* Mn$_{2}$Co$_{5}$Sn in Amm2, transition: Curie: r2SCAN linear response, Monte Carlo T$_{C}$ (linear response) 1378 K